Simulation summary

r²SCAN predicts that an O atom (bonded to 1 In, 1 Ga and 1 Zn; 3.10 Å from the defect) at an O vacancy (charge 0; the missing O was bonded to 2 In and 2 Ga; nearest metals Ga at 1.7 Å, In at 1.8 Å, In at 2.4 Å, Ga at 2.5 Å and In at 3.3 Å) in a-InGaZnO4 (low density, 5.53 g/cc) (remark: not checked against measurements; a learned potential made the glass; with the core hole its sign may differ) has an O 1s BE shift (initial state only) vs. mean O BE of the defect-free film of -0.24 eV and an initial-state ΔBE(O 1s) vs. the same atom without the defect of -0.13 eV.